oxygen vacancy in amorphous In–Ga–Zn–O (In:Ga:Zn = 1:4:1) by DD-PBE0 (remark: a learned potential made the glass; not checked against measurements) → standard deviation among samples of the long-range migration barrier measured from the deepest site, charge +2 0.33 eV
oxygen vacancy in amorphous In–Ga–Zn–O (In:Ga:Zn = 2:1:1) by DD-PBE0 (remark: a learned potential made the glass; not checked against measurements) → standard deviation among samples of the long-range migration barrier measured from the deepest site, charge +2 0.21 eV
missing oxygen atom in amorphous In-Zn oxide with an In-to-Zn atomic ratio of 1:3 by DD-PBE0 (remark: a learned potential made the glass; not checked against measurements) → standard deviation among samples of the long-range migration barrier measured from the deepest site, charge +2 0.23 eV
H interstitial in 4:1:1 (In:Ga:Zn) amorphous In-Ga-Zn oxide by HSE06 (relaxed in HSE06) (remark: a learned potential made the glass; the activation energy is too high, to judge by measurements) → standard deviation among samples of the long-range migration barrier measured from the deepest site, charge +1 0.20 eV
H at an interstitial site in amorphous Ga-Zn oxide (Ga:Zn = 2:1 at. ratio) by r2SCAN meta-GGA (remark: a learned potential made the glass; the activation energy is too high, to judge by measurements) → standard deviation among samples of the long-range migration barrier measured from the deepest site, charge +1 0.11 eV
V_O defect in amorphous InGaZnO4 generated with a cooling rate of 270 K/ps by DD-PBE0 (remark: a learned potential made the glass; not checked against measurements) → standard deviation among samples of the long-range migration barrier measured from the deepest site, charge +2 0.32 eV
missing oxygen atom in amorphous In-Zn oxide with an In-to-Zn atomic ratio of 1:5 by HSE06 (relaxed in HSE06) (remark: a learned potential made the glass; not checked against measurements) → standard deviation among samples of the long-range migration barrier measured from the deepest site, charge +2 0.25 eV
H interstitial in 1:1:4 (In:Ga:Zn) amorphous In-Ga-Zn oxide by HSE06 (relaxed in HSE06) (remark: a learned potential made the glass; the activation energy is too high, to judge by measurements) → standard deviation among samples of the long-range migration barrier measured from the deepest site, charge +1 0.13 eV
an O vacancy in amorphous In-Ga oxide (In:Ga = 3:1) by r2SCAN meta-GGA (remark: a learned potential made the glass; not checked against measurements) → standard deviation among samples of the long-range migration barrier measured from the deepest site, charge +2 0.14 eV
interstitial H in amorphous In-Ga oxide (In:Ga = 1:1) by r2SCAN meta-GGA (remark: a learned potential made the glass; the activation energy is too high, to judge by measurements) → standard deviation among samples of the long-range migration barrier measured from the deepest site, charge +1 0.11 eV
an O vacancy in amorphous In-Zn oxide (In:Zn = 1:2) by r2SCAN meta-GGA (remark: a learned potential made the glass; not checked against measurements) → standard deviation among samples of the long-range migration barrier measured from the deepest site, charge +2 0.15 eV
missing oxygen atom in amorphous In-Ga oxide with an In-to-Ga atomic ratio of 1:2 by HSE06 (relaxed in HSE06) (remark: a learned potential made the glass; not checked against measurements) → standard deviation among samples of the long-range migration barrier measured from the deepest site, charge +2 0.36 eV
H at an interstitial site in amorphous Ga-Zn oxide (Ga:Zn = 1:5 at. ratio) by HISS (remark: a learned potential made the glass; the activation energy is too high, to judge by measurements) → standard deviation among samples of the long-range migration barrier measured from the deepest site, charge +1 0.19 eV
H interstitial in 5:1:6 (In:Ga:Zn) amorphous In-Ga-Zn oxide by HISS (remark: a learned potential made the glass; the activation energy is too high, to judge by measurements) → standard deviation among samples of the long-range migration barrier measured from the deepest site, charge +1 0.12 eV
missing oxygen atom in amorphous In-Zn oxide with an In-to-Zn atomic ratio of 1:1 by r2SCAN meta-GGA (remark: a learned potential made the glass; not checked against measurements) → standard deviation among samples of the long-range migration barrier measured from the deepest site, charge +2 0.20 eV
H interstitial in 10:1:1 (In:Ga:Zn) amorphous In-Ga-Zn oxide by HSE06 hybrid DFT (remark: a learned potential made the glass; the activation energy is too high, to judge by measurements) → standard deviation among samples of the long-range migration barrier measured from the deepest site, charge +1 0.15 eV
oxygen vacancy in amorphous In–Ga–Zn–O (In:Ga:Zn = 1:3:2) by HSE06 hybrid DFT (remark: a learned potential made the glass; not checked against measurements) → standard deviation among samples of the long-range migration barrier measured from the deepest site, charge +2 0.20 eV